1. dried amorphous SiO<sub>2</sub> surface with strained, exposed Si and a free OH density of 1.4 nm⁻², surface O atom (bonded to Si, and to O of the adsorbate; 0.5 Å below the adsorbate-free surface's top heavy atom) beside adsorbed atomic O, adsorbed at a surface density of 0.69 × 10¹⁴ per cm²: r2SCAN on r2SCAN+rVV10 geometries (remark: one small patch, and a learned potential made the glass; the surface is metastable, as it has a lower form; a bond of the surface opens; less sure, as electrons probably drifted into a level that the hole pulls down) q<sub>Bader</sub>(O) with the core hole (hole charge included) -0.46 e
2. bare, unpassivated (0001) surface of the α polymorph of Al<sub>2</sub>O<sub>3</sub>, surface O atom (bonded to 3 Al, and to Mo of the adsorbate; 0.1 Å below the adsorbate-free surface's top heavy atom; one of 2 alike) beside the adsorbed product of the step MoCl5 → MoCl4* + Cl*, adsorbed at a surface density of 0.73 × 10¹⁴ per cm²: r2SCAN on r2SCAN+rVV10 geometries (remark: the product may have lower forms) Q<sub>Bader</sub> of O (ground state) -1.53 e, q<sub>Bader</sub>(O) with the core hole (hole charge included) -0.93 e, initial-state ΔBE(O 1s) range across like atoms (max − min) 0.33 eV
3. m-hafnium oxide, C<sub>O</sub>-N<sub>O</sub> associate, +1 charge state, on the oxygen site with 3 hafnium neighbors between 2.04 and 2.14 Å: r²SCAN Bader effective charge of an individual O atom at a distance of 3.9 Å from the defect center -1.30 e, Bader effective charge of an individual O atom at a distance of 4.3 Å from the defect center -1.34 e